Simulation summary

Formula, Space group, System, Method, Result
CaCo2O4, Pnma, +0.5% uniaxial strain along [100], DFT (r2SCAN), E(ε) − E(0) 0.170 meV atom⁻¹; uniaxial tensile stress (negative in compression) 1.475 GPa
Hf3TiO8, Immm, -, DFT (PBEsol), calculated band gap 2.58 eV